First-principles data

K2BaMnV2O8 in P-3m1; HSE06 hybrid DFT; calculated largest gap near EF: 4.259 eV; calculated E_LUMO − E_HOMO: 4.259 eV; highest spin moment of any atom: 4.440 μB